Calculated properties

Compound & Space group & System & Theory & Remark & Result \\
\hline
CaNiO & #131 & - & BLYP & - & calculated band gap 0.00 eV \\
Au5Zn2Al2 & C2/m & - & PET-OMAD-S (machine-learned potential) & without LO-TO splitting & highest zone-center phonon frequency 279 cm-1 \\
MgHg2Zn2Te5 & Cm & neutral Zn vacancy (site 2 of 2), 30-atom cell, from the pure elements & DFT-PBEsol & - & formation energy 1.94 eV \\
Ru₄Ir₄Co & #139 & (100) facet, d_slab = 8.0 Å & vdW-DF2 & doubtful & work function 5.07 eV \\
Cs₂AgNbS₄ & #70 & (010) facet, d_slab = 17.6 Å & HISS+SOC & - & calculated smallest direct gap 3.041 eV \\
Fe₂TlSnO₆ & #146 & substitutional manganese impurity at the iron site (site 2 of 2), 1 of 8 replaced & r2SCAN+rVV10 & doubtful: the cells may differ in a second way, such as a distortion that only some of them made, so their differences needn't come from the stated change & density of states within about 0.4 eV of the Fermi level 0.323 states/eV per atom; spin polarisation near the Fermi level -9.60 %; net spin moment of the cell 0.565 μB \\
RbKZrCl₆ & #82 & - & hybrid DFT (HSE06) & - & volume 31.0 Å³/atom \\
La₈Al₂Ge & #12 & (010) facet, d_slab = 7.8 Å & DFT-PBEsol & - & surface energy 0.92 J/m2 \\
iron(II) molybdate & #216 & neutral iron vacancy, 24-atom supercell & PBEsol+DMFT & doubtful: the run may have ended in a false, metastable or unconverged electronic or spin state & largest lasting moment of a d shell in the paramagnet 4.553 μB; largest instantaneous moment of a d shell 4.598 μB \\
sodalite-type Cd₄Al₆O₁₂S & - & neutral aluminum vacancy, 46-atom host supercell, chemical potentials taken from the elemental phases & MS0 & doubtful: it includes the strain energy of another functional's geometry & formation energy 12.84 eV \\
Nb₃C₂ & #167 & neutral niobium self-interstitial, C-rich case, periodic cell with 40 atoms & MACE-MPA-0 (machine-learned potential) & - & formation energy 6.99 eV \\
Mg₉InSn₂ & #123 & neutral hydrogen interstitial, 24-atom supercell & hybrid DFT (HSE06) & doubtful & density of states within about 0.4 eV of the Fermi level 0.294 states/eV per atom \\
Fe₄Al₃ & - & (001) film, ~10 Å slab cut parallel to {100} of the cubic parent structure, with Si occupying the outermost Al sites & hybrid DFT (HSE06) & doubtful & work function 4.53 eV \\
platinum(II) sulfide & #84 & substitutional iridium impurity at the platinum site (site 1 of 3), 1 of 16 replaced & PBEsol+SOC & doubtful: the moment doesn't fit the electron count, so bands are partly filled on this k-mesh & net spin moment of the cell 0.685 μB; largest spin moment on one atom 0.356 μB; largest orbital moment on one atom, in size 0.372 μB \\
SrCuP & #187 & substitutional barium impurity at the strontium site, 1 of 8 replaced & DFT (r2SCAN) & - & density of states within about 0.4 eV of the Fermi level 0.204 states/eV per atom \\
Sc3Ni7B2 & C2/m & neutral Sc vacancy (16-fold site), 36-atom cell, from the pure elements & PET-OMat-S (machine-learned potential) & - & formation energy 1.96 eV \\
ZnIn₄P₄S & #160 & (112̄0) facet, d_slab = 6.2 Å & HSE12s & - & electron affinity 4.42 eV \\
FeCo₅Ni₂ & #139 & (100) facet, d_slab = 8.7 Å & DFT (r2SCAN) & - & work function 4.48 eV \\
FeIr₂Pd & #166 & (112̄0) facet, d_slab = 6.7 Å & hybrid DFT (HSE06) & doubtful: it includes the strain energy of another functional's geometry & surface energy 2.39 J/m2 \\
Hg₂SeS & #11 & - & PET-OMat-S+D3(BJ) (machine-learned potential) & - & shear modulus (Hill average) 10.93 GPa; Young's modulus (Hill average) 28.14 GPa; highest zone-centre vibration of the computed cell 308.5 cm⁻¹; Poisson's ratio (Hill average) 0.287 \\
Cu2CdSiS4 & Pmn21 & As substituting for S (site 1 of 3), 1 in 16 & hybrid DFT (HSE06) & doubtful: it includes the strain energy of another functional's geometry & substitution energy 1.92 eV \\
BaVAsO₆ & #149 & (112̄0) facet, d_slab = 7.5 Å & DFT-PBEsol & - & calculated band gap 1.62 eV \\
CuAl2Se4 & I-42m & - & OFR2 & doubtful: it includes the strain energy of another functional's geometry & formation energy -0.67 eV/atom \\
zirconium germanate & #88 & substitutional gallium impurity at the zirconium site, 1 of 8 replaced & SCAN+rVV10 & - & net spin moment of the cell 0.999 μB; largest spin moment on one atom 0.072 μB \\
LaAgZn₂ & #225 & neutral lanthanum vacancy, 32-atom supercell & DFT-PBEsol & - & density of states within about 0.4 eV of the Fermi level 0.560 states/eV per atom \\
Pt5Ag3 & Amm2 & - & rMS-RPBEl & doubtful: it includes the strain energy of another functional's geometry & formation energy 0.01 eV/atom \\
Ti3MoCo2Si3 & Amm2 & - & SevenNet-0 (machine-learned potential) & - & formation energy -0.81 eV/atom \\
RuRh₂NiAl₄ & #99 & - & SevenNet-0 (machine-learned potential) & - & volume 13.2 Å³/atom \\
Sr₈Ca & #139 & (101) facet, d_slab = 10.6 Å & r2SCAN+rVV10 & - & surface energy 0.50 J/m2 \\
Cd₂SnSiP₄ & #82 & - & DFT (r2SCAN) & - & calculated band gap 1.58 eV \\
WAlO₄ & #65 & substitutional tellurium impurity at the tungsten site, 1 of 4 replaced & DFT (r2SCAN) & - & density of states within about 0.4 eV of the Fermi level 0.193 states/eV per atom \\
Na₅HCl₄ & #12 & - & DFT (r2SCAN) & doubtful & hole mass (harmonic mean over directions) 4.664 m_e \\